1. pristine Cu₂O(111), N atom (bonded to 2 C and Si, and to Cu of the surface) of intact adsorbed SiMe3(NMe2), surface coverage 0.81 nm⁻²: PBEsol ΔSCF on r²SCAN+rVV10 geometries (remark: not checked against measurements; another termination may be more stable; the surface is metastable, as it has a lower form) N 1s CLS (reference: N bonded to 2 C and 1 Si in gaseous TMSDMA) 1.12 eV
2. hydroxyl-covered monoclinic HfO₂(-111) with OH densities of 2.3 nm⁻² (terminal) and 2.3 nm⁻² (bridging), surface O atom (bonded to 3 Hf, and to Ta of the adsorbate; 1.3 Å below the adsorbate-free surface's top heavy atom) beside the adsorbed product of the step O-Ta(NtBu)(NEt2)2* + H2O → O-Ta(NtBu)(NEt2)(OH)* + HNEt2 (earlier: Ta(NtBu)(NEt2)3 binds at O-H and loses NEt2 as HNEt2), surface coverage 0.76 nm⁻²: r²SCAN+rVV10 (remark: the product may have lower forms) shortest O–Hf bond length 2.21 Å, maximum O–Hf bond length 2.26 Å, r(O_surf–Ta_ads) 2.06 Å
3. non-crystalline In–Ga–Zn oxide with [In]:[Ga]:[Zn] = 3:2:1, O atom (bonded to 2 In and 1 Ga; 2.99 Å from the defect) at an O vacancy holding one H (charge -1; as H on metal; the missing O was bonded to 1 In, 1 Ga and 2 Zn; nearest metals Ga at 1.8 Å, Zn at 2.1 Å, In at 2.4 Å, Zn at 2.7 Å and Ga at 3.2 Å): LAK on r²SCAN geometries (remark: such values missed their lab check; a learned potential made the glass; it may ionize in a larger cell; metals trap two of the electrons, and in HSE06 such forms are almost never as stable as charge +1) ¹⁷O quadrupolar coupling constant C_Q 4.43 MHz
4. WO₃ with an amorphous structure, reaction W-O + H2O → W-OH + H-O of one molecule with one W-O bond, single reaction site picked for a low TS: breaking bond 2.06 Å, first shell of attacked W 6 O, first shell of leaving O 2 W, angle at leaving atom 105°: r²SCAN+rVV10 (remark: a learned potential made the glass; other bonds change too; its cells are open ones, with large voids; the molecule falls apart with no barrier; includes a lasting rearrangement of the glass) ZPVE contribution to the reaction energy ΔEr (w.r.t. the gas-phase reactant and guest-free glass) 0.08 eV
5. additional aluminum atom in the amorphous La₂Hf₂O₇ matrix, q = +1 e, Fermi level in mid-gap, arithmetic mean over the global-minimum sites of the cells: HSE06 on r²SCAN geometries (remark: not checked against measurements; a learned potential made the glass; charge or spin leaves the guest in some cells) solution energy relative to an isolated Al atom -4.02 eV
6. a-HfO₂ on monolayer WSe₂, interstitial H (charge +1; 6.7 Å into the amorphous HfO2 from the interface; nearest its centre are H at 0.0 Å, O at 1.0 Å and O at 1.7 Å) in a stack: PBEsol on HSE06+D3(BJ) geometries (remark: atoms' shifts narrowly missed their lab check; one small model of the interface; includes a wider rearrangement of the stack) defect-induced initial-state O 1s CLS of a single atom at 1.0 Å from the centre of the defect 0.84 eV, defect-induced initial-state O 1s CLS of a single atom at 1.7 Å from the centre of the defect 0.44 eV, defect-induced initial-state Hf 4f CLS of a single atom at 2.6 Å from the centre of the defect 0.18 eV, defect-induced initial-state O 1s CLS of a single atom at 2.7 Å from the centre of the defect 0.31 eV, defect-induced Hf 4f XPS binding energy shift in the initial-state approximation for the one atom of the lower-valued of 2 types located 2.7 Å from the center of the defect 0.18 eV, initial-state Hf 4f core-electron binding energy shift (ΔCEBE) induced by the defect on one atom lying 2.7 Å from its centre, the higher in value of 2 classes at that radius 0.38 eV
7. reaction AlCpCl* → Al(Cp)* + Cl* on Al/Cu-terminated η2-CuAl(001) (axes b < c < a): harmonic transition-state theory on RPBE//rev-vdW-DF2 log10(kf/s⁻¹) at 200 °C 10.4, log10(kf/s⁻¹) at 300 °C 10.8, log10(kf/s⁻¹) at 400 °C 11.0, log10 of the reverse rate constant in s⁻¹ at 300 °C, per site at unit coverages 9.2
8. Ti [P6₃/mmc, No. 194], free-standing wire, 0.47 nm across and running along [2-1-10],, 3 atoms/cell: r2SCAN (remark: magnetic here, unlike the bulk, perhaps spuriously) average change in bond distances from the unrelaxed bulk cut to the optimized geometry -4.9 %, max. NW cross-sectional width (nucleus to nucleus) 2.3 Å
9. reaction Ru(acac)* → Ru(CH₃C(O)CHC(CH₂)O)* + H* on Ru(10-11), acac: acetylacetonate: RPBE//rev-vdW-DF2 (remark: close to its periodic image, so may depend on the cell's size) energy barrier for the surface reaction from the adsorbed initial state 0.31 eV
10. bare W(110), band of the skeletal bend at C bonded to two C, N and two W (mixed with the symmetric W-C stretch of C bonded to two C, N and two W; the 3rd highest in wavenumber of 3 such; one mode per cell) at the reacting site after the step aniline → NHPh* + H* (aniline dissociates at a bond to H), 1.1 nm² cell: rev-vdW-DF2 (remark: not checked against measurements; the product may have lower forms) IR band intensity per simulation cell (electric field along the surface normal) 0.1 km/mol
11. TaC [Fm-3m, No. 225], freestanding 1.12 nm thick membrane with (100) surface orientation, made, 5-monolayer film, J ∥ [001], 300 K: PBEsol on rescaled r²SCAN geometries (remark: not checked against measurements) ballistic-limit G/W (chemical potential shift Δμ = -0.2 eV) 13.5 G₀/nm, ballistic-limit G/W (chemical potential shift Δμ = -0.1 eV) 13.8 G₀/nm, ballistic-limit G/W (chemical potential shift Δμ = +0.1 eV) 13.8 G₀/nm, ballistic-limit G/W (chemical potential shift Δμ = +0.2 eV) 13.9 G₀/nm
12. IrSi [Pnma, No. 62], Ti atom occupying an Ir lattice site: r2SCAN q_Bader(Ti) 1.47 e, magnetic moment on the Ti atom 0 μB, V_rel 2.8 Å^3, nearest Ti–Si separation 2.55 Å, nearest Ti–Ir separation 2.72 Å
13. reaction Mo5Si3(s) + MoCl4(g) → 2 Mo3Si(s) + SiCl4(g): rev-vdW-DF2 (remark: this method missed its lab check, putting depositions too far uphill) reaction energy without zero-point or thermal corrections -1.92 eV, ΔrG at 200 °C, pi = 1 bar for every gas -1.68 eV, ΔrG at 300 °C, pi = 1 bar for every gas -1.63 eV, ΔrG at 400 °C, pi = 1 bar for every gas -1.58 eV
14. F on O's site in amorphous In-Ga-Zn oxide (In:Ga:Zn = 3:1:2), at an O site originally bonded to Zn at 1.93 Å, Zn at 1.94 Å, In at 2.05 Å: HSE06 (remark: a learned potential made the glass; not checked against measurements; one site in one model) Fermi level, counted upwards from the conduction band minimum, at which the ion takes two electrons and parts into a neutral O vacancy and a distant ion (charge +1) 0.72 eV
15. monoclinic HfO2(010) between Mo(110) electrodes with 5.6 more O per nm², O atom (bonded to 1 Ti at 1.92 Å, 1 Mo at 2.01 Å and 1 Hf at 2.05 Å; bonded to the added Ti; 1.9 Å into the monoclinic HfO2(010) from the electrode's outer plane) at Ti on Hf's site (3.2 Å into the monoclinic HfO2(010) from the electrode's outer plane) in a stack: LAK ΔSCF on r²SCAN geometries (remark: atoms' shifts narrowly missed their lab check; one small model of the interface; the shift's zero is unsure by a few tenths of an eV) O 1s CLS vs. the average BE 3–5.5 Å from the metal in defect-free m-HfO₂(010) -1.08 eV
16. amorphous ternary oxide containing indium and zinc in a mole ratio of 1 to 2, Zn atom (bonded to 5 O; to 4 O without the defect; 2.80 Å from the defect) at an O vacancy (charge +2; the missing O was bonded to 2 In and 2 Zn; nearest metals In at 2.4 Å, In at 2.4 Å, Zn at 2.5 Å, Zn at 2.5 Å and Zn at 2.8 Å): r2SCAN (remark: not checked against measurements; a learned potential made the glass; includes a lasting rearrangement of the glass; without the cell's charged background, about 0.2 eV higher per unit of positive charge; with the core hole its sign may differ) initial-state Zn 1s core-level binding energy shift relative to the Zn average in the defect-free film 0.11 eV, initial-state Zn 1s core-level shift (CLS) from the same atom's binding energy in the pristine structure -0.10 eV
17. Ga7AlAs8 [F-43m], Ge on Ga's site, an ordered alloy, on the 4a site with 4 As neighbours at a mean 2.46 Å: DD-RSH-CAM (remark: this method missed its lab check) max. stable charge state q 1 e, lower end of the stable charge-state range 0.00 e
18. the reaction Co(iPr-dad)2(g) + SiH3N(CH3)2(g) → CoSi(s) + iPr-dad(g) + CH3CH(CH3)NCCHNC(CH3)CH3(g) + CH3NCH2(g) + 3 H2(g), iPr-dad: 1,4-diisopropyl-1,4-diazabutadiene: optB88-vdW//rev-vdW-DF2 (remark: this method missed its lab check, putting depositions too far uphill) reaction energy without zero-point or thermal corrections 2.60 eV, ΔrG at 200 °C, pi = 1 bar for every gas -0.75 eV, ΔrG at 300 °C, pi = 1 bar for every gas -1.34 eV, ΔrG at 400 °C, pi = 1 bar for every gas -1.93 eV
19. aqueous conversion of [Co(H3SiO4)(OH)(H2O)4]⁺ (octahedral, singlet, ligand bound by 1 O, protonated at O ×3) to [Co(H3SiO4)(OH)(H2O)4]⁺ (octahedral, quintet, ligand bound by 1 O, protonated at O ×3), ligand, in any protonation state: silicate: r²SCAN-D4/SMD//B3LYP-D4 with no outer waters (remark: not checked against measurements) standard Gibbs energy change (ΔG°, 25 °C) -1.9 kJ mol⁻¹
20. Ni₂Si [Pnma, No. 62], Y atom occupying a Ni lattice site, lowest-energy inequivalent site: optB86b-vdW on r²SCAN geometries (remark: not checked against measurements) defect formation energy of dissolved Y, chemical potentials fixed by bulk Y and bulk Ni 1.75 eV
21. CH₃CH(CH₃)OH* → CH₃CH(CH₃)O* + H* on Ir(111) with 2.5 nm⁻² of preadsorbed N,N'-dimethylacetamidinate, 1.61 nm² cell, Me-amd: N,N'-dimethylacetamidinate: RPBE//rev-vdW-DF2 (remark: any barrier to entering the layer is left out) transition-state energy referenced to the vapor-phase reactant 1.43 eV
22. amorphous ternary oxide containing indium and gallium in a mole ratio of 3 to 1, O atom (bonded to 4 In; 2.72 Å from the defect) at interstitial H (charge -1; as a hydroxyl; nearest metals In at 2.5 Å, In at 2.5 Å, In at 2.8 Å, In at 3.0 Å and In at 3.3 Å): LAK on r²SCAN geometries (remark: such values missed their lab check; a learned potential made the glass; it may ionize in a larger cell; metals trap two of the electrons, and in HSE06 such forms are almost never as stable as charge +1; includes a lasting rearrangement of the glass) ¹⁷O quadrupolar coupling constant C_Q -1.85 MHz
23. 4H-SiC, interstitial Pt atom, 4H, charge state -1, S = 1/2, approximately C1 symmetry: PBEsol on HSE06 geometries net unpaired spin on all carbon atoms combined 0.41 electrons, net unpaired spin on all platinum atoms combined 0.01 electrons, net unpaired spin on all silicon atoms combined 0.59 electrons
24. W substituting for Al at the (211) twin boundary in θ-CuAl₂, substituted for Al where the boundary is most open, one solute atom per 0.74 nm² of grain boundary: r2SCAN (remark: not checked against measurements) E_seg vs. substitutional solute in bulk CuAl₂ (E_seg < 0: segregation favored) -0.13 eV